DFT results

At the TPSS level, SrIrRhO6 (P312) (remark: doubtful: it includes the strain energy of another functional's geometry) shows a mixing energy relative to SrIr2O6 and SrRh2O6 in the P-31m structure of -25.71 meV per atom.